Within harmonic transition-state theory on r2SCAN+rVV10//rev-vdW-DF2, the reaction MoCl3* → MoCl2* + Cl* on Mo(321) (remark: the same calculation in rev-vdW-DF2 missed its lab check on barriers; no saddle, as the path falls straight to the products; a reactant or product has no intact minimum; further bonds break past the saddle) is found to have a log10 of the backward rate constant in s⁻¹ (300 °C, per site at unit coverages) of 4.1.

Within harmonic transition-state theory on rev-vdW-DF2, the reaction Ir(MeCp)* → Ir(cyclo[C(CH2)CHCHCHCH])* + H* on Ir(211) (remark: this method missed its lab check on barriers) is found to have a log10 of the forward rate constant in s⁻¹ (200 °C) of 7.3, a log10 of the forward rate constant in s⁻¹ (300 °C) of 8.2, a log10 of the forward rate constant in s⁻¹ (400 °C) of 8.8 and a log10 of the backward rate constant in s⁻¹ (300 °C, per site at unit coverages) of -0.1.

the gas-phase dissociative electron attachment e⁻ + Si(OH)(OEt)2 → Si(OH)(OEt) + OEt⁻ was studied in B2GP-PLYP-D3(BJ)//ωB97X-D3(BJ) (remark: not checked against measurements), where its thermochemical threshold energy at 0 K equals 1.24 eV.

The reaction HCl(g) → Cl(surface) + 1/2 H2(g) on initially unpassivated GaAs(110) with chlorine adsorbed to an areal density of 17.7 atoms/nm² (1.35 nm² cell) was studied in r2SCAN+rVV10 (remark: this method missed its lab check on metals; a rebuilt layer, which a real surface needn't reach), where its mean reaction energy (from zero up to this coverage) equals -0.54 eV.

Ta3 cluster adsorbed on clean GaN(10-10) (lowest flat-lying form) was studied in r2SCAN+rVV10 (remark: the flat form isn't level), where its shortest Ta-Ta distance within the cluster equals 2.52 Å, its shortest distance to a surface N atom equals 1.96 Å, its net Bader charge on the cluster equals 2.41 e, its net Hirshfeld spin moment on the cluster equals 0.3 μB and its adhesion energy against the free cluster frozen in this shape (positive if bound) equals 12.66 eV.

Within LAK on r2SCAN geometries, an O atom (bonded to 4 In at 2.08 to 2.26 Å) in a-In–Ga–Zn–O with cation ratio In:Ga:Zn = 2:1:1 (defect-free, quenched sample 3) (remark: such values missed their lab check; a learned potential made the glass; the sign means little, as η is near 1) is found to have a quadrupole coupling C_Q of ¹⁷O of -2.17 MHz.

The reaction Si-N + H2O → Si-OH + H-N of one molecule with one Si-N bond in Si40O40N18C10H14 model of amorphous SiOCN with 11 at.% hydrogen (at one 1.73 Å bond picked as typical, with the attacked Si bonded to 2 O, 1 N and 1 C, and the leaving N to 3 Si at angles of 116° and 118° to the bond) was studied in PBE0-D3(BJ) on r2SCAN+rVV10 geometries (remark: the glass is a bond-switching model; the attacked bond doesn't fully break), where its calculated gap of the cell at Γ (in the product) equals 6.40 eV.

LiTaO3 (lithium tantalate) [R3c] (LiNbO3-type structure, in uniaxial strain normal to (0001), lateral lattice held) was studied in DFT-r2SCAN (remark: not checked against measurements; approximate; only a few wavevectors were tested), where its true stress at the first instability (an elastic one) equals 24.4 GPa and its engineering tensile strain at the first instability equals 11.1 %.

the reaction Ru(PhEt)(chd)(g) + 16 O3(g) → Ru(s) + C6H6(g) + 8 CO2(g) + 6 H2(g) + 16 O2(g) (PhEt: ethylbenzene, chd: 1,3-cyclohexadiene) was studied in RPBE//rev-vdW-DF2 (remark: this method missed its lab check, putting depositions too far uphill), where its electronic reaction energy equals -55.17 eV, its reaction free energy with each gas at 1 bar (200 °C) equals -65.14 eV, its reaction free energy with each gas at 1 bar (300 °C) equals -67.05 eV and its reaction free energy with each gas at 1 bar (400 °C) equals -68.93 eV.

Within DFT-PBEsol, monolayer WS2 with an adsorbed Mo_6 cluster (lowest form found, unreacted with the surface) (remark: the same calculation in r2SCAN+rVV10 missed its lab check) is found to have a binding energy per atom against isolated adatoms (positive if bound) of 3.03 eV, an energy per atom relative to the bulk metal of 2.58 eV, a binding energy per atom against free atoms (positive if bound) of 4.54 eV, an energy to split into adsorbed clusters of 4 and 2 atoms of 5.37 eV and an energy to split into adsorbed clusters of 3 and 3 atoms of 6.24 eV.

Within ωB97M-V//r2SCAN+rVV10, the reaction [C4H10O3P]* + Ru(dmbd)(CO)3 → [C4H10O3P]Ru(dmbd)(CO)2* + CO (Ru(dmbd)(CO)3 = tricarbonyl(2,3-dimethylbutadiene)ruthenium) at a full inhibitor layer of butylphosphonic acid (bound by BuPO3H2 + OH* → PC4H10O3* + H2O; 3.4 per nm²), less one molecule per cell, on amorphous SiO2 film surface with an areal OH density of 4.1/nm² (1.45 nm² cell) (remark: not checked against measurements; one patch of a glass that a learned potential made; the reference layer relaxed to a lower form; the slab has a lower form) is found to have a reaction energy (from the separated reactants to the adsorbed products) of 0.35 eV and a reaction energy (from the separated reactants to the separated products) of 0.55 eV.

A V_Ga center in InGaZnO4 (IGZO) [P2/m] (Ga and Zn ordered in rows, charge 0, spin 1/2, about C1 symmetry, nucleus: Zn with 5 O at 1.95 to 2.24 Å, 2.94 Å from the atom with the most spin) was studied in DFT-HSE06 (remark: the state is in doubt; the isotropic part lacks core polarization), where its isotropic ⁶⁷Zn hyperfine coupling a equals -6.37 MHz and its axial ⁶⁷Zn hyperfine coupling b (A∥ = a + 2b) equals -0.41 MHz.

Within transition-state theory on optB88-vdW//r2SCAN+rVV10, the reaction O-H* + Ru(tmm)(CO)3 → O-Ru(CO)3(tmm·H)* (Ru(tmm)(CO)3 = tricarbonyl(trimethylenemethane)ruthenium) at a full inhibitor layer of bis(dimethylamino)dimethylsilane (bound by SiMe2(NMe2)2 + H* → SiC4H12N* + C2H7N; 1.8 per nm²) on amorphous Al2O3 film surface with an areal OH density of 7.2/nm² (1.11 nm² cell, gas at 10 Pa) (remark: not checked against measurements; an unconfirmed saddle; one patch of a glass that a learned potential made; the slab has a lower form; with estimated vibrations) is found to have a log10 of the rate constant of the reaction from the adsorbed state in s⁻¹ (250 °C) of -1.8.

Within B2GP-PLYP-D3(BJ)//ωB97X-D3(BJ), electron-impact polar dissociation of SrCl gas to Cl⁻ + Sr⁺ (remark: not checked against measurements) is found to have a thermochemical threshold energy at 0 K of 6.41 eV.

the reaction MoO2Cl2(g) + 5 SiH3Cl(g) → MoSi2(s) + SiCl2(g) + 2 SiO(g) + 5 H2(g) + 5 HCl(g) was studied in ωB97M-V with measured sublimation enthalpies and rev-vdW-DF2's formation energy of the solid (remark: this method missed its lab check), where its reaction enthalpy at 298 K equals 3.29 eV.

Within transition-state theory on HSE06-D3(BJ)//r2SCAN+rVV10, the reaction N-H* + Mo(MeCp)(CO)2(NO) → N-Mo(CO)2(NO)* + MeCpH (Mo(MeCp)(CO)2(NO) = dicarbonyl(methylcyclopentadienyl)(nitrosyl)molybdenum) at a full inhibitor layer of acetylacetone (enol) (bound by Hacac + NH2* → C5H7O2* + NH3; 3.4 per nm²), less one molecule per cell, on amorphous Si3N4 with 4.3 NH2 and 4.3 NH per nm² (1.16 nm² cell, gas at 10 Pa) (remark: not checked against measurements; an unconfirmed saddle; its edge-sharing tetrahedra may be unusually reactive; one patch of a glass that a learned potential made; the slab has a lower form; with estimated vibrations) is found to have a log10 of the rate constant of the reaction from the adsorbed state in s⁻¹ (250 °C) of -13.2.

the sublimation Al2(C5H9O2)2(Et)4(s) → Al2(C5H9O2)2(Et)4(g) (C5H9O2 has SMILES [O-]CC1CCCO1) (molecular crystal, space group P21/c, 4 formula units per primitive cell) was studied in r2SCAN+rVV10//rev-vdW-DF2 (remark: the same calculation in rev-vdW-DF2 missed its lab check on differences between like compounds), where its static sublimation energy (no vibrations) equals 157.6 kJ/mol and its sublimation enthalpy at 298 K (estimated as the static energy minus 2RT) equals 152.6 kJ/mol.

HfCl4 adsorbed on a full inhibitor layer of CF3COOH (bound by CF3COOH + OH* → C2O2F3* + H2O; 4.2 per nm²), less one molecule per cell, on amorphous HfO2 film surface with an areal OH density of 6.7/nm² (1.19 nm² cell, gas at 10 Pa) was studied in transition-state theory on optB88-vdW//r2SCAN+rVV10 (remark: not checked against measurements; one patch of a glass that a learned potential made; with estimated vibrations), where its log10 of the equilibrium fractional coverage by the intact molecule, ignoring reactions (250 °C) equals -6.3.

an Al monomer on Au(111) was studied in transition-state theory on r2SCAN+rVV10 (remark: this method missed its lab check on barriers; the prefactor is assumed, and may be tenfold off), where its rate per path of exchange with a surface atom (25 °C) equals 1.7e+09 s⁻¹, its rate per path of exchange with a surface atom (100 °C) equals 8e+09 s⁻¹, its rate per path of exchange with a surface atom (250 °C) equals 4.7e+10 s⁻¹ and its rate per path of exchange with a surface atom (400 °C) equals 1.3e+11 s⁻¹.

A Be_Al center in AlAs (aluminum arsenide) (charge -1, no free-carrier scattering, 1e20 defects/cm³) was studied in r2SCAN + T-matrix and Boltzmann transport (remark: this method missed its lab check on dopants that give free carriers; the defect's scattering is probably a little low), where its lattice thermal conductivity at 300 K (with only the defect's force-constant change) equals 87.7 W/(m K).

a peroxide defect formed by hole self-trapping (charge state +2) in amorphous In-Ga-Zn-O (In:Ga:Zn = 3:1:2) (on atoms within a few Å of an O site at the top of the valence band, originally bonded to Zn at 1.95 Å, Zn at 2.00 Å, In at 2.08 Å, Zn at 2.39 Å) was studied in HISS (remark: a learned potential made the glass; not checked against measurements, and a related check on crystals missed; a single hole may be bound too weakly; one site in one model), where its effective correlation energy U equals -1.76 eV.

the Al–N bond-breaking step in the wet etching of AlN (modeled by the Al(OH)2(H2O)-NHAl(OH)2(H2O) cluster) by CH3COOH(aq) (3 further explicit waters, etchant at 1 mol/L, a path on which the metal first binds the new group) was studied in ωB97M-V/SMD//B3LYP-D4 (remark: this method missed its lab check; the metal has fewer neighbors than in many solids, so may react far more easily than its film; the metal may hold too few waters; ωB97M-V's barriers on metals are below measured ones; forms with a further bridge, which can be much lower, were left out), where its gas-phase electronic part of the Gibbs energy barrier at 25 °C equals 47.7 kJ/mol, its continuum solvation part of the Gibbs energy barrier at 25 °C equals 9.7 kJ/mol, its zero-point part of the Gibbs energy barrier at 25 °C equals -8.5 kJ/mol, its thermal enthalpy part of the Gibbs energy barrier at 25 °C equals -2.1 kJ/mol and its entropic (-TΔS) part of the Gibbs energy barrier at 25 °C equals 4.2 kJ/mol.

Within PBE0-D3(BJ)//ωB97X-D3(BJ), the gas-phase dissociation SiHClI → SiClI + H (remark: not checked against measurements) is found to have a bond dissociation energy at 0 K of 2.11 eV.

Within DFT-r2SCAN, the Σ9 (221) twin boundary in B20 CoSi (remark: not checked against measurements; r2SCAN probably overstates its magnetism) is found to have a work of separation of 3.48 J/m².